DFT results

TiGePTe2, 2D sheet, strained +1% along both in-plane axes
functional: r2SCAN meta-GGA
remark: doubtful
work function φ: 5.06 eV

ZrTiSn2S8, 2D sheet, strained -3% along both in-plane axes
functional: DFT (PBE)
work function φ: 6.23 eV

Mo2ReS3Se3, 2D sheet, strained -1% along both in-plane axes
functional: PW91
remark: doubtful
work function φ: 4.04 eV

SnHgSe2, sheet
functional: HSE06 hybrid DFT
remark: doubtful: this k-mesh is coarse for a metal
work function φ: 4.45 eV